Simulation summary

## Pd₃Ni₃GeSi₂ (P-6)
DFT (PBE) results
density of states within about 0.2 eV of the Fermi level: 0.270 states/eV per atom

## δ-titanium mononitride
WC results
density of states within about 0.2 eV of the Fermi level: 0.409 states/eV per atom
mean Fermi velocity: 7.246 10⁵ m/s

## yttrium orthoferrite (Pm-3m)
r2SCAN meta-GGA results
density of states within about 0.2 eV of the Fermi level: 0.330 states/eV per atom
spin polarisation near the Fermi level: -44.10 %
largest spin moment on one atom: 3.120 μB

## AgSb₂Au (Cmmm), 4.5 GPa
DFT (PBE) results
density of states within about 0.2 eV of the Fermi level: 0.391 states/eV per atom
mean Fermi velocity: 12.07 10⁵ m/s

## ordered Sn₀.₂₅Si₀.₇₅ (Pmma), under uniaxial strain of +4.5% in the [010] direction
DFT (PBE) results
remark: doubtful: the k-mesh, or the interpolation on it, may be too coarse
density of states within about 0.2 eV of the Fermi level: 0.162 states/eV per atom

## ordered Sn₀.₅Ge₀.₂₅Si₀.₂₅ (Pmm2)
DFT (PBEsol) results
density of states within about 0.2 eV of the Fermi level: 0.063 states/eV per atom

## Ag₅InSnSb (silver indium tin antimonide) (Pmm2), -1.5% (001) biaxial strain
PW91 results
density of states within about 0.2 eV of the Fermi level: 0.332 states/eV per atom
energy relative to the unstrained cell: 0.973 meV/atom
mean in-plane stress, positive in tension: -0.347 GPa

## RuPdTiSi₆ (ruthenium palladium titanium silicide) (P3m1)
DFT (PBE) results
density of states within about 0.2 eV of the Fermi level: 0.460 states/eV per atom

## Sr₂TiNbO₆ (strontium titanium niobium oxide) (P4/mmm), -3% (001) biaxial strain
RPBE results
remark: doubtful: the k-mesh, or the interpolation on it, may be too coarse
density of states within about 0.2 eV of the Fermi level: 0.199 states/eV per atom

## nickel (Fm-3m)
DFT-LDA results
density of states within about 0.2 eV of the Fermi level: 1.609 states/eV per atom
mean Fermi velocity: 2.935 10⁵ m/s
spin polarisation near the Fermi level: -78.58 %
largest spin moment on one atom: 0.633 μB
measured: ordered moment = 0.6 μB (fcc, for Ni, 0 K, neutron diffraction)

## LuCo3B2 (P6/mmm), on the lattice of LuOs3B2
DFT (PBEsol) results
density of states within about 0.2 eV of the Fermi level: 0.583 states/eV per atom
spin polarisation near the Fermi level: -6.25 %
largest spin moment on one atom: 0.242 μB

## TaWC₂ (tantalum tungsten carbide) (R-3m), under uniaxial strain of +1.6% in the [1-100] direction
DFT-LDA results
density of states within about 0.2 eV of the Fermi level: 0.380 states/eV per atom
mean Fermi velocity: 7.198 10⁵ m/s

## Ba₂MnVO₆ (barium manganese vanadium oxide) (P4/mmm)
r2SCAN meta-GGA results
density of states within about 0.2 eV of the Fermi level: 0.182 states/eV per atom
spin polarisation near the Fermi level: 69.79 %
largest spin moment on one atom: 3.006 μB

## ScBN₂ (P-3m1), lattice fixed to that of AlBN₂
DFT-LDA results
remark: doubtful
density of states within about 0.2 eV of the Fermi level: 0.490 states/eV per atom

## PbVH₈ (lead vanadium hydride) (Amm2)
r2SCAN meta-GGA results
remark: not the ground state
density of states within about 0.2 eV of the Fermi level: 0.220 states/eV per atom
spin polarisation near the Fermi level: 51.02 %
largest spin moment on one atom: 2.490 μB

## MnFeB₈ (manganese iron boride) (P2/m), sheared by +2.25% between the [100] and [010] axes
DFT-LDA results
density of states within about 0.2 eV of the Fermi level: 0.218 states/eV per atom
spin polarisation near the Fermi level: -4.85 %
largest spin moment on one atom: 0.512 μB

## Cu-Ru compound CuRu₃ (R-3m)
DFT (PBEsol) results
density of states within about 0.2 eV of the Fermi level: 0.885 states/eV per atom

## CsCu₄As₃ (cesium copper arsenide) (P4/mmm)
SCAN results
density of states within about 0.2 eV of the Fermi level: 0.477 states/eV per atom

## BiTaS₂Se₂ (P3m1), 3 GPa
DFT-LDA results
density of states within about 0.2 eV of the Fermi level: 0.655 states/eV per atom

## CoPt₂NiGe₄ (cobalt platinum nickel germanide) (Pm)
DFT-LDA results
density of states within about 0.2 eV of the Fermi level: 0.385 states/eV per atom

## MgTaO3 (Pm-3m)
SCAN results
density of states within about 0.2 eV of the Fermi level: 0.286 states/eV per atom

## TiSi (Cmmm)
DFT (PBEsol) results
density of states within about 0.2 eV of the Fermi level: 0.563 states/eV per atom
mean Fermi velocity: 4.607 10⁵ m/s

## Ti2W2Cu (Cm), +1% uniaxial strain along [010]
DFT-LDA results
density of states within about 0.2 eV of the Fermi level: 1.017 states/eV per atom

## AlGeSiO₆ (P2)
LAK results
density of states within about 0.2 eV of the Fermi level: 0.742 states/eV per atom